Simulation summary

Crystal & Symmetry & Case & Functional & Surface energy γ [J m-2] \\
\hline
SbTe$_5$ & P2/m & (102) face & r2SCAN+rVV10 & 0.38 \\